crystal, symmetry, case, functional, remark, result
reaction Ru(Me-amd)2(CO)2* → Ru(CH3NC(CH3)NCH2)(Me-amd)(CO)2* + H* on Ru(10-15) precovered with 5.9 CO per nm², -, "1.69 nm² cell, Me-amd: N,N'-dimethylacetamidinate", optB88-vdW//rev-vdW-DF2, the same calculation in rev-vdW-DF2 missed its lab check on clean surfaces' barriers; any barrier to entering the layer is left out, transition-state energy relative to the gas-phase reactant -4.09 eV
protolytic elimination of HF from Mo(NH₂)₂F₄ + NH₃ to form Mo(NH₂)₃F₃ in the gas phase, -, -, r²SCAN-D4//ωB97X-D3(BJ), the same calculation in ωB97M-V missed its lab check on transition metals' reaction enthalpies, H(products) − H(reactants) at 298 K 43.3 kJ/mol
"thermal ALD of RuAl on Al/Ru-terminated RuAl(110) from Ru(chd)(CO)3, then Al(CH3)3", -, "doses: 10 Pa for 2 s then 100 Pa for 10 s, with 5 s purges, chd: 1,3-cyclohexadiene", a mean-field microkinetic model on RPBE//rev-vdW-DF2 (worse than guessing on published processes), "this model missed its lab check; growth from the precursor alone may be false; the model has no sink for the precursor's carbon, so any that stays limits growth; no growth of RuAl, with solid C favoured; that may be false, as this functional puts deposition too far uphill", net Al deposition per ALD cycle at 100 °C 0.00 atoms/nm²; net Ru deposition per ALD cycle at 100 °C 0.00 atoms/nm²; net Al deposition per ALD cycle at 200 °C 0.00 atoms/nm²; net Ru deposition per ALD cycle at 200 °C 0.00 atoms/nm²; net Al deposition per ALD cycle at 300 °C 0.00 atoms/nm²; net Ru deposition per ALD cycle at 300 °C 0.00 atoms/nm²
ZrSiO₄, #141, "Inᵢ migration, path: the lowest for long-range travel along one line, charge +3", GGA-PBEsol, a rival form or path lies close; not checked against measurements, "volume of migration, defined as +∂E_m/∂p 0.1 Å³; rate of change of the diffusion barrier with equibiaxial tensile strain in the (001) plane -218 meV/%; strain derivative of the migration barrier for uniaxial stress along [100] (tensile strain positive) -103 meV/%"
a-C:H with 36 at.% H (modeled as C₉₆H₅₄), -, "reaction C=C + HCl → C(Cl)-CH of one molecule with one C=C bond, at one 1.32 Å bond picked as typical, with the attacked C bonded to 3 C, and the double bond's other C to 1 H and 2 C at angles of 117° and 122° to the bond", rev-vdW-DF2 on r²SCAN+rVV10 geometries, the same calculation in r2SCAN+rVV10 missed its lab check on reaction energies; the glass is a bond-switching model, "energy of reaction from the separated gas molecule and glass, negative when energetically favored 0.64 eV"
monoclinic ZrO₂, -, "Ga replacing Zr, charge +2, spin 3/2, about C1 symmetry, nucleus: O with 1 Ga at 1.92 Å and 3 Zr at 2.22 to 2.47 Å, 3.25 Å from the atom with the most spin", DD-PBE0 on HSE06 geometries, "a lower, rearranged state exists", "¹⁷O A_iso -2.71 MHz; axial component of the ¹⁷O hyperfine tensor, (A∥ − A_iso)/2 -3.03 MHz; ¹⁷O quadrupolar coupling constant C_Q -2.79 MHz; N↑ − N↓ in the atom's Voronoi cell 0.052 electrons"
uncoated AlN(101̄0) substrate, -, "ordered monolayer of the phosphonic acid C11H25O4P (R-PO(OH)2 → RPO3H* + H*, R = 11-hydroxyundecyl, H* on a surface anion), 2.59 molecules per nm², 2 per cell", optB88-vdW on rev-vdW-DF2 geometries, "this kind of calculation missed its lab check; such changes were mostly too negative; protons moved, so the layer isn't quite the equation's product", "work function shift ΔΦ on coating (vacuum-level step, excluding band bending) 0.66 eV"
α-cristobalite SiO₂(101) slab with 4.9 single Si–OH groups per square nanometer of surface, -, "reaction Zn-O-H* + ZnEt2 → Zn-O-ZnEt* + C2H6 (next cycle's ligand exchange; following O-H* + ZnMe2 → O-ZnMe* + CH4 and then O-ZnMe* + H2O → O-Zn(OH)* + CH4; the grafted Zn is bonded to one O and one OH of the surface), 1.63 nm² cell", transition-state theory on r²SCAN+rVV10, this method missed its lab check on barriers; a barrierless path may exist; the reference surface relaxed to a lower form, base-10 logarithm of the forward reaction rate (s⁻¹ per vacant site) for the gaseous reactant at 1 Torr and 100 °C -3.7; base-10 logarithm of the forward reaction rate (s⁻¹ per vacant site) for the gaseous reactant at 1 Torr and 200 °C -2.8; base-10 logarithm of the forward reaction rate (s⁻¹ per vacant site) for the gaseous reactant at 1 Torr and 300 °C -2.1; base-10 logarithm of the forward reaction rate (s⁻¹ per vacant site) for the gaseous reactant at 1 Torr and 400 °C -1.6; log10 of the first-order rate constant in s⁻¹ for barrier crossing from the adsorbed state at 100 °C -0.9; log10 of the first-order rate constant in s⁻¹ for barrier crossing from the adsorbed state at 200 °C 2.0
"hexagonal La₂O₃, clean (0001) surface", -, "ordered monolayer of C6H6O (R-OH → RO* + H*, R = phenyl, H* on a surface anion), 3.74 molecules per nm², 2 per cell", rev-vdW-DF2, not checked against measurements; includes a rearrangement of the surface, "average reaction energy per adsorbate (uncoated surface and gas as reference, negative = favourable) -1.79 eV; area-normalized reaction energy with respect to the uncoated substrate and the vapor (negative values favorable) -6.7 eV/nm²"
gaseous Si(iBu)Cl3, -, name: trichloro(isobutyl)silane, binary-encounter-Bethe (BEB) theory on G0W0 levels//ωB97X-D3(BJ), not checked against measurements, total cross section for ionization by electron impact at 100 eV 23.3 Å²; total cross section for ionization by electron impact at 200 eV 18.1 Å²; total cross section for ionization by electron impact at 500 eV 10.4 Å²; total cross section for ionization by electron impact at 1000 eV 6.23 Å²
a-InGaO (In:Ga = 1:5), -, "Ga atom (with a share of the trapped electrons; neighbours O at 1.91, 1.91 and 1.94 Å; nearest metal Ga at 2.49 Å; 2.48 Å from the defect) at an O vacancy holding one H (charge -1; as H on metal; the missing O was bonded to 3 Ga; nearest metals Ga at 1.6 Å, Ga at 1.8 Å, Ga at 2.5 Å, Ga at 3.4 Å and Ga at 3.6 Å)", r²SCAN, "a learned potential made the glass; metals trap two of the electrons, and in HSE06 such forms are almost never as stable as charge +1", s-electron gain inside the atomic sphere vs. the same atom with no defect 0.10
alpha-Al₂O₃, -, "pair made of F replacing O and Y replacing Al, charge 0, spin 1/2, about C1 symmetry, nucleus: O with 3 Al at 1.77 to 1.91 Å and 1 Y at 2.22 Å, 2.22 Å from the atom with the most spin", r²SCAN on HSE06 geometries, this charge is never the stable one; in a test radical the isotropic part was over 25% off the all-electron value, "¹⁷O A_iso -61.4 MHz; axial component of the ¹⁷O hyperfine tensor, (A∥ − A_iso)/2 -7.92 MHz"
ZnTe, -, Pb replacing Zn, r²SCAN+rVV10, -, "unpaired-spin count for q = +2 0.0; unpaired-spin count for q = +1 1; unpaired-spin count for q = 0 0.0; on-site magnetic moment of Pb in the +1 charge state, integrated over the PAW sphere 0.08 μB"
adsorbate-free GaAs(110), -, "etch step *AsH2 + *AsH → *As + AsH3(g) (AsH3 forming from AsH2 and a neighbouring AsH; once the site has reacted with 3 HF), 1.35 nm² cell", r²SCAN+rVV10, "its k-points omit Γ, so the gap may be too wide; the reference surface relaxed to a lower form; the saddle covers only a later part of the step", "calculated electronic gap of the thin slab model at the TS geometry, counting surface states 1.74 eV"
"bond-breaking attack by aqueous HF, with H₃PO₄ present, on the Si–O bond of the low-k SiOCH model cluster Si(CH₃)(OH)₂–OSi(OH)₃", -, "3 further explicit waters, etchant at 1 mol/L, its parts already together, associative path", r²SCAN-D4/SMD//B3LYP-D4, this method missed its lab check, Gibbs energy of activation at 25 °C taken as the largest increase from the reactants or any preceding minimum 53.0 kJ/mol; log10 of the Eyring rate constant per bond (s⁻¹) at 25 °C and 1 M preassociated etchant 3.5
hydrogen at a coherent Σ3 (111)[11̄0] twin boundary in face-centered cubic iridium, -, "interstitial, 3.12 solute atoms per nm²", PBEsol + spin-orbit coupling + Landauer transport, the same calculation in r2SCAN missed its lab check on pure metals' clean boundaries; the solute hardly binds there; the solute's site lies off the boundary plane; may not be converged, RA_doped − RA_clean 0.013 fΩ m²; resistance-area product 0.150 fΩ m²; average electron reflection coefficient 21.4 %; area-normalized Landauer conductance 1.426 ×10¹⁵ S/m²
Zn2SnO4 (P4122) with Ge on 3.12% of the Zn sites (7.7×10²⁰ cm⁻³), -, "periodic array of neutral dopants, site beside 6 O, at the undoped r2SCAN lattice, site symmetry 2, no spin-orbit coupling", r²SCAN, "not checked against measurements; another form is close in energy, and other methods may prefer it", n/N_D 2
"isolated Mo atom on defective free-standing ML 1H-MoTe₂ (one V_Te, upper Te sublayer)", -, -, rev-vdW-DF2 on r²SCAN+rVV10 geometries, the same calculation in r2SCAN+rVV10 missed its lab check, "E_b at the lowest-energy site, relative to the free atom (positive = bound) 5.24 eV; E_TS (through-sheet penetration, free atom = 0) -2.74 eV; most favourable site energy, adatom on the perfect sheet taken as zero -4.06 eV; ΔE_TS for passing through the sheet (ref. adatom on pristine sheet) -1.55 eV"
wurtzite ZnO with Na on 4.17% of the cation sites and compensating vacancies on 2.08% of the O sites, -, "stress-free, one quasi-random Zn46Na2O47 cell, lowest unconstrained path found for polarization reversal in 48 formula units", r²SCAN, not checked against measurements, polarization switching barrier 50.7 meV per formula unit
Ta₅N₆, #193, "C at a vacancy trap on the Ta sublattice, the lowest of the inequivalent Ta sites, C next to 1 N, host N/Ta displaced off the lattice sites, including the vacancy's formation, C taken from CH4 with release of H2, removed Ta referred to the pure element", PBEsol on rescaled r²SCAN geometries, "not checked against measurements; the real crystal is probably full of vacancies, unlike this ideal one; a site further from the vacancy may bind it more", solution energy E_sol excluding zero-point energy 6.43 eV; impurity solution energy after r2SCAN zero-point correction 5.92 eV
gaseous Ni(OH)(hfac)⁻, -, "doublet, anion of: (hexafluoroacetylacetonato)(hydroxo)nickel", ωB97X-D3(BJ), -, ZPE correction 2.147 eV
rhombohedral LaAlO₃, #167, "pair made of Si replacing Al and a missing Al atom, charge -2, atom: Si with 6 O at 1.71 to 1.84 Å, part of the defect", r²SCAN, -, QTAIM atomic charge of Si in the ground state 3.21 e
monoclinic HfO₂, #14, "pair made of Zr replacing Hf and Zr replacing Hf, charge -1, spin 1/2, about C1 symmetry, nucleus: O with 2 Hf at 2.11 to 2.25 Å and 2 Zr at 2.15 to 2.21 Å, 2.21 Å from the atom with the most spin", r²SCAN on HSE06 geometries, -, ¹⁷O quadrupolar coupling constant C_Q 0.34 MHz; N↑ − N↓ in the atom's Voronoi cell 0.071 electrons
bare GaN (101̄0) substrate, -, "surface Ga atom (bonded to 3 N, and to N of the adsorbate; level with the adsorbate-free surface's top heavy atom) beside intact adsorbed pyridine, coverage 1.01 per nm²", r²SCAN ΔSCF on r²SCAN+rVV10 geometries, "its lab check passed, but had no case like this", "Ga 2p3/2 binding energy shift relative to the substrate peak 0.33 eV; Ga 2p3/2 initial-state shift vs. the substrate line 0.21 eV; Ga 2p3/2 XPS shift due to final-state effects, measured from the substrate's own peak 0.12 eV"
CuAu-I ordered InGaAs₂, #115, "pair made of C replacing As and Te replacing As, an ordered alloy, in its lowest form at each charge", HSE, not checked against measurements, "hydrostatic strain-induced shift in formation energy for charge state q = 0 at ΔV/V = -1.5% -101 meV; hydrostatic strain-induced shift in formation energy for charge state q = 0 at ΔV/V = +1.5% 96 meV; E_form(ε_biax = -2%) − E_form(ε_biax = 0), (001) plane, q = 0 -120 meV; E_form(ε_biax = +2%) − E_form(ε_biax = 0), (001) plane, q = 0 104 meV; formation energy at -1% strain under uniaxial stress along [100] (tetragonal axes) relative to the unstrained crystal, charge state 0, energetically most favourable orientation -33 meV; formation energy at +1% strain under uniaxial stress along [100] (tetragonal axes) relative to the unstrained crystal, charge state 0, energetically most favourable orientation 21 meV"
Ta2AlC, P63/mmc, Re on Al's site, PBEsol on r²SCAN geometries, not checked against measurements, "defect formation energy of dissolved Re, chemical potentials fixed by bulk Re and bulk Al 1.34 eV"
HfZrO4, Pc, "W on Hf's site next to a vacancy of O, an ordered alloy, in its lowest form at each charge", HSE, the supercell may bias an open shell's anisotropy; not checked against measurements, "lowest eigenvalue of the elastic dipole tensor in charge state +3, with the Fermi level at the VBM (positive for lattice expansion) -10.4 eV; middle of the three eigenvalues of the elastic dipole P, charge state q = +3, Fermi level pinned at the VBM, P > 0 for expansion -2.2 eV; largest principal value of the elastic dipole tensor in charge state +3 with the Fermi level at the VBM (positive for lattice expansion) 5.7 eV"
TaN, #225, -, r²SCAN, not checked against measurements, bulk ballistic conductance per unit area along [110] at 300 K 1.65 ×10¹⁵ S/m²
phosphosilicate glass (PSG) with P:Si = 1:8 (Si₃₂P₄O₇₄ model), -, "reaction P-O + HBr → P-Br + H-O of one molecule with one P-O bond, at one 1.54 Å bond picked as typical, with the attacked P bonded to 4 O, and the leaving O to 1 P and 1 Si at an angle of 157° to the bond, in the product", r²SCAN+rVV10, the glass is a bond-switching model, q_Bader(attacked P) 3.34 e; atoms-in-molecules (AIM) net charge of the leaving oxygen -1.45 e; QTAIM charge of the molecule's Br atom -0.35 e; Bader effective charge of the H atom that undergoes transfer 0.64 e
α-AlF3(01-12) with one added AlF3 unit, -, "reaction Al(OiPr)* + 2 F* → AlF2(OiPr)(g) at the added Al atom (originally bonded to 5 F), 1.92 nm² cell", r²SCAN+rVV10, not checked against measurements, ΔE_des of the etch product 4.13 eV
gas-phase ion-pair formation e⁻ + CrO2H(NMe2) → CrO2(NMe2)⁺ + H⁻ + e⁻, -, -, B2GP-PLYP-D3(BJ)//ωB97X-D3(BJ), not checked against measurements; the double hybrid and the other functionals disagree, 0 K thermochemical threshold energy 13.81 eV
non-crystalline In–Ga–Zn oxide with [In]:[Ga]:[Zn] = 1:2:1, -, "O atom (neighbours Ga at 1.91 Å (which has 5 O), Ga at 1.97 Å (5 O), Ga at 1.97 Å (6 O); 2.43 Å from the defect) at interstitial H (charge -1; as H on metal; nearest metals Zn at 1.6 Å, Ga at 1.8 Å, Ga at 2.6 Å, Ga at 3.2 Å and In at 3.2 Å)", HSE06 on r²SCAN geometries, such values missed their lab check; a learned potential made the glass; usually not the lowest form at this charge; includes a lasting rearrangement of the glass, electric quadrupole coupling constant C_Q of the O-17 nucleus 4.64 MHz; EFG asymmetry parameter η 0.26